Si(100)-(2×1), with one Cl on each dimer atom, one impact of a neutral 50 eV Ar atom, incident along the normal, aimed at a point 0.1 Å from the highest atom, which is Cl, on a line that passes 0.10 Å from Cl 1.9 Å above the top and 0.67 Å from Si at the top, slab at 0 K, depths below the host's highest atom, negative above it | r2SCAN molecular dynamics (remark: one trajectory, not a mean) | gain in potential energy (at 508.8 fs): 18.81 eV
the second intermediate in the aqueous cleavage of the Ge-Ge bond of Ge(GeH3)3-GeH3 (a cluster model of germanium) by water, 3 further explicit waters, in pure water, direct path with no adduct; at this point: with the bond broken and a new group on the center | ωB97M-V/SMD//B3LYP-D4 | intrinsic atomic orbital charge on the central Ge: 0.38 e | intrinsic atomic orbital charge on the leaving Ge: -0.27 e | Ge-O Wiberg bond order (new bond): 0.58
bixbyite diindium trioxide, oxygen–indium divacancy, charge -1, on the In site with 6 O at 2.13 to 2.23 Å, atom: In with 6 O at 2.07 to 2.28 Å, 3.3 Å from the defect | r2SCAN | Bader charge of In (ground state): 1.94 e | change in the Bader charge of In (from the perfect crystal): 0.00 e
gas-phase reaction [LiH]2 → 2 LiH | a collision-limit estimate on ωB97M-V//PBE0-D3(BJ) (remark: not checked against measurements) | log10 of an upper bound on the high-pressure rate constant in s⁻¹ (200 °C): -4.4 | log10 of an upper bound on the high-pressure rate constant in s⁻¹ (300 °C): -0.8 | log10 of an upper bound on the high-pressure rate constant in s⁻¹ (400 °C): 1.7